Simulation summary

Task: estimate the rev-vdW-DF2//r2SCAN+rVV10 result for the reaction O-H* + O-SiMe(OMe)2* → (O)2SiMe(OMe)* + MeOH (later ligand exchange; following O-H* + SiMe(OMe)3 → O-SiMe(OMe)2* + MeOH; the grafted Si is bonded to one O of the surface) on amorphous SiO2 with 4.1 OH per nm² (1.45 nm² cell) (remark: r2SCAN+rVV10 missed its lab check on barriers; one patch of a glass that a learned potential made).
Answer: barrier height ΔE‡ 1.12 eV and reverse barrier from the adsorbed products 0.79 eV